Calculations on Cr1 In1 (Fd-3m) with WC yield an E_f of 0.47 eV per atom.
With PET-OMat-S (machine-learned potential), we obtain for Mg2 Mn2 S3 Te1 (R3m) an E_f of -0.79 eV per atom.
Calculations on Au2 Bi1 Sr2 (Cmmm) with vdW-DF2 (remark: doubtful: it includes the strain energy of another functional's geometry) yield an E_f of -0.87 eV per atom.
Calculations on Hg1 Mg3 Se3 Te1 (Imm2) with r²SCAN yield an E_f of -1.06 eV per atom.
Calculations on O1 Pb2 Zr6 (P-3m1) with PBEsol yield an E_f of -0.82 eV per atom.
Calculations on Al5 Co2 Ir1 Ni2 (Amm2) with MS1 (remark: doubtful: it includes the strain energy of another functional's geometry) yield an E_f of -0.73 eV per atom.
Calculations on N1 Ti1 Zr2 (Immm) with MACE-MPA-0 (machine-learned potential) yield an E_f of -0.94 eV per atom.
Calculations on VAu (P4/mmm) with vdW-DF-cx (remark: doubtful: it includes the strain energy of another functional's geometry) yield an E_f of 0.09 eV per atom.
With LDA, we obtain for Na3 P1 Te4 (Pmn2_1) (remark: doubtful: it includes the strain energy of another functional's geometry) an E_f of -0.42 eV per atom.
With PBEsol, we obtain for Cd1 Hg3 Mg2 O6 (C2/m) an E_f of -1.30 eV per atom.
With MACE-MPA-0 (machine-learned potential), we obtain for BaTiS4 (C2/c) an E_f of -1.30 eV per atom.
Calculations on Ca2MgHg4Ga3 (P-4m2) with PET-OMat-S (machine-learned potential) yield an E_f of -0.27 eV per atom.